{"formula": "MnFe2Ni3", "sg": "No. 123", "xc": "rSCAN", "net magnetic moment μ [μ_B/atom]": 1.80}
{"formula": "TaTi2NbO8", "sg": "No. 47", "xc": "BLYP", "net magnetic moment μ [μ_B/atom]": 0.09}
{"formula": "high-temperature Na2Ti3Cl8", "xc": "HSE06", "net magnetic moment μ [μ_B/atom]": 0.46}
{"formula": "CoIn2TiN4", "sg": "No. 187", "xc": "PBEsol", "net magnetic moment μ [μ_B/atom]": 0.27}
{"formula": "VSSe", "case": "nanosheet, biaxial strain ε∥ = -1%", "xc": "r2SCAN", "net magnetic moment μ [μ_B/atom]": 0.33}
{"formula": "La2CoZrO6", "sg": "No. 123", "xc": "PW91+U", "net magnetic moment μ [μ_B/atom]": 0.30}
{"formula": "CoZnO2", "sg": "P1", "xc": "PBE", "net magnetic moment μ [μ_B/atom]": 0.00}
{"formula": "CoNi7Al8", "sg": "Pmmm", "xc": "PBE", "net magnetic moment μ [μ_B/atom]": 0.04}